Calculated properties

Experimentally, GeSe (Pnma) has a band gap of 1.08 eV (indirect). We ran rev-vdW-DF2 on orthorhombic GeSe and found that its calculated VBM–CBM gap is 0.30 eV.
When CaCdSe₂ in R3̄m is calculated with r2SCANh, the calculated direct band gap is 2.90 eV, the volumetric mass density is 5.27 g/cc and the ΔE vs. competing phases is 80 meV atom⁻¹.
We ran r2SCAN+rVV10 on CsAuBiAs in C222₁ and found that its formation energy is -0.32 eV/atom.
Experiment gives USb (NaCl type, Fm-3m) a band gap of 0 eV (metallic, no gap). When USb in R3̄m is calculated with DFT (PBE), the calculated VBM–CBM gap is 0.00 eV.
We ran HSE06 hybrid DFT on Ba₂GdWO₆ in Fm3̄m and found that its calculated direct band gap is 1.10 eV.
We ran r2SCAN+rVV10 on Ag₂PbHg₂O₄ in P4/nbm and found that its volumetric mass density is 9.70 g/cc, its ΔE vs. competing phases is 102 meV atom⁻¹ and its crystal binding energy relative to isolated atoms is 2.94 eV/atom.
We ran the free ion's multiplets on TmAg₄Zn in Cmc2₁ and found that its effective magnetic moment of the free f ion at 300 K is 7.6 μ_B.
We ran PET-OMAD, Reuss's bound at 300 K (on a structure that the potential relaxed and DFT didn't) on AgBe3AlO5 in R3m and found that its KR (300 K, MLIP) is 183 GPa.
When NaHgAs in P6₃/mmc is calculated with r2SCAN meta-GGA, the total magnetic moment per atom is 0.00 Bohr magnetons per atom.
We ran the learned potential PET-OMATPES, at its own relaxed structure and not DFT's on Rb₃Fe₄F₁₃ in I4/mmm and found that its MLIP-relaxed volume is 13.78 A^3/atom, its MLFF-predicted E_form after MLFF relaxation is -2.668 eV/atom and its ML-potential decomposition energy (negative if stable, all structures relaxed with the same potential) is 72 meV atom⁻¹.
When Hf₄Ta₂O₁₃ in Ima2 (start: r²SCAN) is calculated with G0W0@r2SCAN, the smallest vertical quasi-particle gap at the G₀W₀ level with an r²SCAN reference is 4.64 eV and the smallest vertical gap minus band gap by single-shot GW on r2SCAN orbitals is 0.02 eV.
We ran r2SCAN meta-GGA on Be₂AlB₂ in R3̄m and found that its bulk modulus B is 145 GPa.